Computed values

crystal, system, functional, remark, "total adsorption energy E_ads of H2O per cell, referenced to the clean film (negative = exothermic) [eV]"
unsupported 6-cation-layer (011) slab cleaved from ferroelectric o-HfO2 (Pca21), "c as the polar axis, uptake of 3 H2O per surface plus transfer of 1 H⁺ from the positive to the negative surface, cell area 37 Å²", HSE06 on r2SCAN+rVV10 geometries, not checked against measurements; the bare film is only metastable, -8.704